First-principles data

SrGd2O4 (Fd-3m), K_Sr center, 1 in 4
functional: PET-OMat-S+D3(BJ) (machine-learned potential)
energy of substitution: 3.65 eV

LiSrCrF6 (P312), neutral H_i center, 27-atom cell, from the pure elements
functional: SCAN+rVV10
remark: doubtful: it includes the strain energy of another functional's geometry
ΔE_f: 2.44 eV